Simulation summary

Cs2CdZnP2 (Ibam) was studied in r²SCAN+rVV10, where its principal EFG component V_zz at the Zn site equals 0.58 ×10²¹ V/m², its asymmetry parameter of the electric field gradient at Zn equals 0.14, its Zn NQCC (absolute value) equals 1.71 MHz, its highest NQR transition frequency for Zn equals 0.510 MHz, its principal EFG component V_zz at the P site equals -1.39 ×10²¹ V/m² and its asymmetry parameter of the electric field gradient at P equals 0.79. Within r2SCAN meta-GGA, Er(OH)3 (P63/m) is found to have a principal EFG component V_zz at the O site of 12.7 ×10²¹ V/m², an asymmetry parameter of the electric field gradient at O of 0.05, an O NQCC (absolute value) of 7.83 MHz, a highest NQR transition frequency for O of 2.35 MHz, a principal EFG component V_zz at the H site of 4.50 ×10²¹ V/m² and an asymmetry parameter of the electric field gradient at H of 0.01. monoclinic GaSBr7 (Pc) was studied in r²SCAN+rVV10, where its principal EFG component V_zz at the Ga site equals -1.62 ×10²¹ V/m², its asymmetry parameter of the electric field gradient at Ga equals 0.36, its Ga NQCC (absolute value) equals 6.70 MHz, its highest NQR transition frequency for Ga equals 3.42 MHz, its principal EFG component V_zz at the S site equals -13.6 ×10²¹ V/m² and its asymmetry parameter of the electric field gradient at S equals 0.23. TiV4Cr (P21/m) was studied in r2SCAN meta-GGA, where its principal EFG component V_zz at the Ti site equals 1.08 ×10²¹ V/m², its asymmetry parameter of the electric field gradient at Ti equals 0.73, its Ti NQCC (absolute value) equals 6.46 MHz, its highest NQR transition frequency for Ti equals 1.31 MHz, its principal EFG component V_zz at the Cr site equals 1.11 ×10²¹ V/m² and its asymmetry parameter of the electric field gradient at Cr equals 0.05.